Calculated properties

Formula; Space group; Method; Remark; E_f [eV/atom]
Ba2GeMg6Si2; Cm, #8; SevenNet-l3i5 (machine-learned potential); -; -0.26
D019 InTi3; -; MS1; -; -0.20
F6GaNiTl; P312, #149; TPSS; doubtful: it includes the strain energy of another functional's geometry; -2.18
Al4Ir3Pt; R-3m, #166; r2SCAN; -; -0.99